Computed values

formula  space group  system  method  remark  result  measured
zinc germanium nitride  P6̄m2  constrained to the ZnSiN₂ lattice  r2SCAN+D3(BJ)  doubtful  electronic DOS in a window of about ±0.2 eV centered on the Fermi energy 0.259 states/eV per atom  -
Al₄P₃As  I4̄2m  +0.5% (001) biaxial strain  PBEsol  -  a-axis length 5.550 angstrom; lattice parameter c 10.98 angstrom; density 2.707 g/cm^3; average distance from each atom to its closest neighbor 2.383 angstrom; d_min(P–first shell) 2.371 angstrom; largest P–ligand distance in the first coordination shell 2.381 angstrom  -
Zr₄Ti₂NbN₇  R3̄m  -  PBEsol  -  electronic DOS in a window of about ±0.4 eV centered on the Fermi energy 0.388 states/eV per atom  -
MgCdSn₂O₄  P4mm  -  r2SCAN  -  calculated minimum vertical band gap 0.904 eV  -
Pb₂HfTiO₆  Fm3̄m  -  HSE03  -  calculated energy gap 3.7 eV  -
nickelskutterudite (NiAs3)  Im-3  -  PBEsol  -  electronic DOS in a window of about ±0.4 eV centered on the Fermi energy 0.479 states/eV per atom  -
W₄S₅Se₃  Pm  -0.5% (001) biaxial strain  GFN1-xTB (tight binding)  -  calculated energy gap 1.5 eV  -
LiBi₆Se₈  R3̄  -  PET-OMAD-S (machine-learned potential)  -  G_Hill 12.95 GPa; Hill Young's modulus EH 34.77 GPa; elastic stiffness c11 54.44 GPa; elastic stiffness c12 22.18 GPa; elastic stiffness c13 27.88 GPa; elastic stiffness c33 69.46 GPa  -
MnFeGe  P6₃/mmc  +1% (0001) biaxial strain  LDA  -  average volume per atom 12 Å³ per atom  -
antimony trisulfide  R3̄m  -  HSE06  -  calculated energy gap 0.6 eV  Sb2S3 (Pnma): band gap = 1.62 eV
MoReS₂Se₂  P6̄m2  -  LDA  -  electronic DOS in a window of about ±0.2 eV centered on the Fermi energy 0.383 states/eV per atom  -
Ti2InN  P63/mmc  -1.5% uniaxial strain along [11-20]  SevenNet-0 (machine-learned potential)  -  energy relative to the unstrained structure 1.281 meV atom⁻¹; uniaxial stress σ (positive in tension) -1.886 GPa  -